Calculated properties

- corundum (aluminum(III) oxide), fluorine-hafnium pair (FO–HfAl), charge +1, spin 1/2, about C1 symmetry, nucleus: Al with 6 O at 1.84 to 2.00 Å, 3.61 Å from the atom with the most spin: DD-PBE0 on HSE06 geometries quadrupole coupling eQVzz/h of ²⁷Al -4.19 MHz, net spin on the atom (in its Voronoi cell) 0.004 electrons
- wurtzite aluminium nitride [P63mc, No. 186], titanium-yttrium pair (TiAl–YAl), charge 0, spin 1/2, about Cs symmetry, nucleus: Al with 4 N at 1.87 to 1.90 Å, 3.17 Å from the atom with the most spin, mean of 2 alike: r2SCAN on HSE06 geometries quadrupole coupling eQVzz/h of ²⁷Al 1.85 MHz, net spin on the atom (in its Voronoi cell) 0.005 electrons